Y4IrZn3 (space group P4/mmm, #123), 193Ir Mössbauer parameters by r²SCAN -> Ir IS vs. Ir metal 1.64 mm/s